Calculated properties

| crystal | space group | case | theory | result | expt. |
|---|---|---|---|---|---|
| AgRbSe₄ | P2₁2₁2₁ | - | r2SCAN+rVV10 | ρ 4.99 g/cm^3; energy above the convex hull of competing phases 0 meV atom⁻¹; cohesive energy of the solid 2.92 eV per atom | - |
| TaLiOF₄ | I4̄ | - | r2SCAN meta-GGA | magnetic moment 0.00 Bohr magnetons per atom | - |
| Y2CoRhB4 | Pmn21 | - | r2SCAN, from the Fermi surface | average plasma frequency 0.95 eV | - |
| Sn₂Au₇Cs₄ | R3̄m | - | r2SCAN meta-GGA | magnetic moment 0.00 Bohr magnetons per atom | - |
| As₄Se₄ | P2₁/c | - | r2SCAN+rVV10 | ρ 4.75 g/cm^3; energy above the convex hull of competing phases 5 meV atom⁻¹; cohesive energy of the solid 2.99 eV per atom | density 4.811 g/cm³ (monoclinic) |
| ICl | Aem2 | element: Cl | r2SCAN+D4 with spin-orbit coupling | principal component of the electric field gradient at the chlorine nucleus 35.33 10²¹ V/m²; chlorine quadrupole asymmetry parameter 0.11; magnitude of the quadrupole coupling constant (QCC) of ³⁵Cl 69.79 MHz; ³⁵Cl nuclear quadrupole resonance frequency 34.96 MHz | - |
| SnBi₂Se₄ | P3m1 | - | r2SCAN+rVV10 | formation enthalpy -0.41 eV per atom | - |
| PbF2 | P-3m1 | start: r²SCAN | GW (G0W0@r2SCAN) | calculated energy gap 4.41 eV | PbF2 (CaF2 type, Fm-3m): band gap 5.0 eV (approximate) |